DFT results

With DFT-r2SCAN, we obtain for an In atom (bonded to 5 O; 3.97 Å from the defect) at an O vacancy (charge 0; the missing O was bonded to 1 In, 1 Ga and 2 Zn; nearest metals Zn at 1.4 Å, Zn at 1.7 Å, In at 2.3 Å, Ga at 2.7 Å and Ga at 3.1 Å) in amorphous InGaZnO4 generated with a cooling rate of 3 K/ps (remark: such values missed their lab check, which had only other elements; a learned potential made the glass; includes a lasting rearrangement of the glass) a quadrupole coupling C_Q of ¹¹⁵In of -103 MHz and a field-gradient asymmetry η of 0.52.